crystal  space group  system  theory  remark  surface energy per unit area [J/m2]
Fe8Ir (101)  I4/mmm, tetragonal  -  r²SCAN  -  2.58
strontium nickel tungstate (112)  I4/m, tetragonal  -  r²SCAN  -  1.24
HgIn4Te3 (010)  P2/c, monoclinic  -  r²SCAN  -  0.25
WSi (201)  P213, cubic  -  r²SCAN  -  2.57
AgCd2InSe4 (11-2)  Cm, monoclinic  -  r2SCAN+rVV10  -  0.48
ordered Hf0.8Zr0.2C (310)  I4/m, tetragonal  -  r²SCAN  -  1.84
MnNi3Ga  Cmmm  (010) surface  r²SCAN  -  1.93
sodium orthoantimonate (011)  P2/c, monoclinic  -  r²SCAN  -  0.72
Zn4Sn2O7(O3)  Imm2, orthorhombic  (110) facet  r²SCAN  may be polar  0.76
RbNaCd3O4 (20-3)  Cm, monoclinic  -  r²SCAN  may be polar  0.58
BrF5  Cmc21  (010) surface  r2SCAN+rVV10  -  0.13
Bi3InTa4O16 (21-1)  P2, monoclinic  -  r²SCAN  perhaps lowered by a distortion  0.86
RbAu3Cd5 (113)  Cmcm, orthorhombic  -  r²SCAN  -  0.51
Sc6In2O (110)  Fm-3m, cubic  -  r²SCAN  -  1.33
lanthanum stannate (101)  P-1, triclinic  -  r²SCAN  -  0.86
Dy2Fe15Co2C (001)  C2/m, monoclinic  -  r²SCAN  -  1.94
InTi3N2  P63/mmc  (10-10) surface  r²SCAN  -  1.58
BaAgZn (10-12)  P63/mmc, hexagonal  -  r²SCAN  -  0.52
ullmannite-type IrSbSe (211)  -  -  r2SCAN+rVV10  may be polar  1.72
ordered CdSiAs1.5P0.5 (11-1)  C2, monoclinic  -  r²SCAN  -  0.67
LaNi3Ge2 (10-12)  P63/mmc, hexagonal  no spin  r²SCAN  -  1.49
potassium hexachloromanganate(II)  R-3c, rhombohedral  (01-12) facet  r²SCAN  -  0.27
Lu2MgS4 (001)  Pnma, orthorhombic  -  r²SCAN  -  0.83
Mg3CdSe4  P-43m  (110) surface  r²SCAN  -  0.50
AgCdGaTe3 (100)  C2221, orthorhombic  -  r2SCAN+rVV10  -  0.42
TaNb12In3 (311)  Fm-3, cubic  -  r²SCAN  -  2.20
BaHfSi3O9 (10-10)  P-6c2, hexagonal  -  r²SCAN  may be polar  1.69
Fe3Rh (310)  P4/mmm, tetragonal  -  r²SCAN  -  2.54
Sr3Hg2 (111)  P4/mbm, tetragonal  -  r²SCAN  -  0.54
RbLiZnS2  I-4m2  (001) surface  r2SCAN+rVV10  -  0.45
InSnS3 (0001)  P-31m, trigonal  -  r2SCAN+rVV10  -  0.12
Sc2AsSe (101)  Imma, orthorhombic  -  r²SCAN  -  0.63